Calculated properties

Hf₀.₅Zr₀.₅O₂ with the antipolar Pbca structure (in-plane lattice fixed to the polar phase's (101) plane at -1% biaxial strain, most stable orientation of this phase, one Hf₁₆Zr₁₆O₆₄ special quasirandom structure) was studied in r2SCAN+rVV10 (remark: not checked against measurements), where its shortest axis of the pseudocubic unit cell equals 4.989 Å, its intermediate pseudocubic lattice constant equals 5.056 Å and its longest pseudocubic axis equals 5.233 Å.
lanthanum and tantalum co-doped Hf₀.₅Zr₀.₅O₂, antipolar orthorhombic phase (Pbca), at 6.25% and 6.25% of cation sites, respectively (in-plane lattice fixed to the polar phase's (001) plane at 0% biaxial strain, most stable orientation of this phase, one Hf₁₄Zr₁₄La₂Ta₂O₆₄ special quasirandom structure) was studied in r2SCAN+rVV10 (remark: not checked against measurements), where its shortest axis of the pseudocubic unit cell equals 5.050 Å, its intermediate pseudocubic lattice constant equals 5.079 Å and its longest pseudocubic axis equals 5.272 Å.